[HSE06@PBE] Sb2SeTe2, sheet, biaxial in-plane strain ε = -0.8% (remark: doubtful): IP = 4.87 eV